Calculated properties

- monoclinic Al3 C3 Ta2 Ti4 [C2/c, no. 15]: r2SCAN worst-axis resistivity scaling figure of merit ρ_0 × λ 21.5 ×10⁻¹⁶ Ω m²
- La11Au4Al9 [Cmmm]: r2SCAN average atomic basin volume of lanthanum from Bader analysis 24.4 Å3, average atomic basin volume of gold from Bader analysis 29.1 Å3, average atomic basin volume of aluminum from Bader analysis 28.2 Å3